Q: What does r2SCAN give for diffusion of interstitial bromine in MoN (Pnma) (Br on a N site with the N atom pushed out at rest, highest saddle for 3D diffusion, Br coordinated by 6 N and 4 Mo, host N and Mo displaced from lattice sites)?
A: The vibrational energy ħω of Br in the fixed host (lower of two modes across the path) is 32 meV and the vibrational energy ħω of Br in the fixed host (higher of two modes across the path) is 40 meV.

Q: What does harmonic transition-state theory on optB88-vdW//rev-vdW-DF2 give for the reaction Al(CH3CH(CH2)CH3)Cl* → Al(CH3CH(CH2)CH3)* + Cl* on Al/Cu-terminated θ-CuAl2(101) (remark: the same calculation in rev-vdW-DF2 missed its lab check on barriers)?
A: The log10 of the forward rate constant in s⁻¹ (200 °C) is 8.8, the log10 of the forward rate constant in s⁻¹ (300 °C) is 9.5, the log10 of the forward rate constant in s⁻¹ (400 °C) is 10.0 and the log10 of the backward rate constant in s⁻¹ (300 °C, per site at unit coverages) is 10.6.

Q: What does PBEsol ΔSCF on HSE06 geometries give for an O atom (bonded to 2 Si at 1.62 Å with an angle of 125°; 2.6 Å from the defect's centre; 1.3 Å into the amorphous SiO2 from the interface) at interstitial H (charge -1; 3.8 Å into the amorphous SiO2 from the interface) in a stack of all-amorphous Al2O3-on-SiO2 stack (remark: atoms' shifts narrowly missed their lab check; one small model of the interface; atoms move off their sites)?
A: The core-level O 1s binding-energy shift (relative to the same atom without the defect) is -1.00 eV, the initial-state part of the O 1s shift (relative to the same atom without the defect) is -0.88 eV and the final-state (screening) part of the O 1s shift (relative to the same atom without the defect) is -0.12 eV.

Task: estimate the HSE06 result for the Hf(Si)-Hf(Si) associate in beta-Si3N4 (P6_3/m) (charge -1, spin 1/2, about C1 symmetry, nucleus: Si with 4 N at 1.67 to 1.76 Å, 2.99 Å from the atom with the most spin) (remark: the isotropic part lacks core polarization).
Answer: principal ²⁹Si hyperfine value (smallest in size) -10.7 MHz, principal ²⁹Si hyperfine value (middle in size) -11.1 MHz and principal ²⁹Si hyperfine value (largest in size) -12.1 MHz

Task: estimate the HSE06 ΔSCF on r2SCAN geometries result for a Ga atom (with a share of the trapped electrons; neighbours O at 1.85, 1.90 and 1.90 Å; nearest metal Zn at 2.71 Å; 1.59 Å from the defect) at an O vacancy (charge 0; the missing O was bonded to 1 In, 1 Ga and 1 Zn; nearest metals Ga at 1.6 Å, Zn at 1.6 Å, In at 1.9 Å, Ga at 3.5 Å and Ga at 3.6 Å) in amorphous phase of InGaZnO4 (3 K/ps quench) (remark: not checked against measurements; a learned potential made the glass).
Answer: core-level Ga 2p binding-energy shift (relative to its element's mean in the defect-free film) -0.11 eV

Task: estimate the r2SCAN ΔSCF on r2SCAN+rVV10 geometries result for a Cl atom (bonded to Cu of the surface) of reacted Si(nPr)Cl3 (split into C3H7Cl2Si (on Cu and O) and Cl (on Cu)) on bare Cu2O(111) (coverage 0.81 per nm²) (remark: not checked against measurements; another termination may be more stable; the surface is metastable, as it has a lower form; includes a rearrangement of the slab; other products may be lower).
Answer: core-level Cl 2p3/2 binding-energy shift (relative to Cl bonded to Si in gaseous Si(nPr)Cl3) -3.02 eV, initial-state part of the Cl 2p3/2 shift (relative to Cl bonded to Si in gaseous Si(nPr)Cl3) -0.79 eV and final-state (screening) part of the Cl 2p3/2 shift (relative to Cl bonded to Si in gaseous Si(nPr)Cl3) -2.23 eV

Task: estimate the DD-PBE0 on HSE06 geometries result for the Be(Si)-Cl(C) associate in 4H-SiC (4H polytype, charge 0, spin 1/2, on the hexagonal site of C and the quasi-cubic site of Si, about C1 symmetry, nucleus: Cl with 3 Si at 2.21 to 2.50 Å and 1 Be at 2.23 Å, part of the defect, 2.5 Å from the atom with the most spin) (remark: the isotropic part lacks core polarization).
Answer: isotropic ³⁵Cl hyperfine coupling a 52.1 MHz and axial ³⁵Cl hyperfine coupling b (A∥ = a + 2b) 2.12 MHz

Q: What does optB88-vdW//rev-vdW-DF2 give for the reaction Ru(Me-amd)2(CO)2* → Ru(CH3NC(CH3)NCH2)(Me-amd)(CO)2* + H* on Ru(10-15) precovered with 5.9 Si per nm² (1.69 nm² cell, Me-amd: N,N'-dimethylacetamidinate) (remark: the same calculation in rev-vdW-DF2 missed its lab check on clean surfaces' barriers)?
A: The energy of the transition state relative to the gas-phase reactant is -1.75 eV.

Q: What does r2SCAN give for an In atom (neighbours O at 2.01, 2.04, 2.05, 2.23 and 2.43 Å; nearest metal Ga at 3.28 Å; 2.23 Å from the defect) at an O vacancy (charge +2; the missing O was bonded to 3 In and 1 Ga; nearest metals In at 1.9 Å, In at 2.2 Å, Ga at 2.4 Å, In at 2.6 Å and In at 3.3 Å) in amorphous ternary oxide containing indium and gallium in a mole ratio of 3 to 1 (remark: not checked against measurements; a learned potential made the glass; without the cell's charged background, about 0.2 eV higher per unit of positive charge; with the core hole its sign may differ)?
A: The initial-state In 1s binding-energy shift (relative to its element's mean in the defect-free film) is 0.50 eV and the initial-state In 1s binding-energy shift (relative to the same atom without the defect) is 0.83 eV.

Task: estimate the r2SCAN+rVV10 result for polar orthorhombic ZrO2 (space group Pca2_1) with 3.12% of the cations replaced by Al and 3.12% by V (zero pressure, single Zr30AlVO64 SQS realization, lowest switching path found with all atoms free to move independently, 32 f.u.).
Answer: volume per cation site (at the transition state) 33.86 Å³ and computed band gap (at the transition state) 2.40 eV

Task: estimate the r2SCAN+rVV10 result for one triplet O2 molecule in non-crystalline ZrO2 (saddle-point configuration at one amorphous cell's bottleneck, nearest atom 1.53 Å from the bottleneck center in the gas-free matrix, minimum penetrant–matrix distance O–Zr 2.12 Å) (remark: a learned potential made the glass; bonds of the glass change; the search can miss sites where the gas takes an electron or reacts; for the intact gas, which may also react with the glass; the gas reacts beyond the saddle; a lower path may be missing).
Answer: Bader charge of the molecule -0.23 e, share of the free molecule's spin that stays on it 0.85, bond length in the molecule 1.252 Å, largest displacement of an atom of the glass 0.84 Å, strain energy of the glass 2.04 eV and strain energy that stays once the gas is removed 0.16 eV

Task: estimate the r2SCAN result for an O atom (bonded to 1 In and 2 Ga; 2.95 Å from the defect) at an O vacancy holding one H (charge +1; as H on metal; the missing O was bonded to 2 Ga and 1 Zn; nearest metals Ga at 1.8 Å, Zn at 2.0 Å, Ga at 2.8 Å, Zn at 3.3 Å and Ga at 3.5 Å) in amorphous In-Ga-Zn-O (In:Ga:Zn = 1:3:2) (remark: such values missed their lab check; a learned potential made the glass; includes a lasting rearrangement of the glass).
Answer: quadrupole coupling C_Q of ¹⁷O 5.34 MHz and field-gradient asymmetry η 0.25

Q: What does r2SCAN on r2SCAN+rVV10 geometries give for a surface Hf atom (bonded to 6 O; 0.8 Å below the adsorbate-free surface's top heavy atom) beside intact adsorbed AlMe2(OiPr) on bare monoclinic HfO2(001) (coverage 0.95 per nm²) (remark: the surface is metastable, as it has a lower form; at best metastable, as a reacted form is lower; a bond of the surface opens)?
A: The Bader charge of Hf (ground state) is 2.65 e and the Bader charge of Hf (with the core hole, counting its charge) is 2.79 e.

Q: What does HSE06 give for an O vacancy with added H near the Al2O3/Ga-terminated GaAs(001) interface (0.1 Å into the amorphous Al2O3 from interface 1, the upper cation-terminated (001) face of GaAs against Al2O3) (remark: one site in one model; its depth differs with its charge)?
A: The net spin moment (charge state +3) is 0.00 μB, the length of the H atom's shortest bond, to As (charge state +3) is 1.500 Å and the intrinsic atomic orbital (IAO) charge of the H atom (charge state +3) is 0.01 e.

Q: What does DD-PBE0 on HSE06 geometries give for the Be(C)-Be(C) associate in cubic diamond (C) (charge 0, spin 1, about C3v symmetry, nucleus: C with 3 C at 1.51 to 1.52 Å and 1 Be at 1.77 Å, with the most spin, mean of 3 alike)?
A: The isotropic ¹³C hyperfine coupling a is 39.8 MHz, the axial ¹³C hyperfine coupling b (A∥ = a + 2b) is 16.7 MHz and the net spin on the atom (in its Voronoi cell) is 0.277 electrons.

Task: estimate the r2SCAN+rVV10//rev-vdW-DF2 result for Ir(cyclo[CCHCHCHCH]) adsorbed on Si-terminated IrSi(011) (axes b < a < c) precovered with 15.3 Si per nm² (1.57 nm² cell) (remark: the same calculation in rev-vdW-DF2 missed its lab check on clean surfaces; an adsorbed state may be short-lived; the layer is metastable).
Answer: formation energy (against Ir(s), CH4(g) and H2(g)) 4.75 eV and change in adsorption energy from the clean surface (positive if weaker) -1.40 eV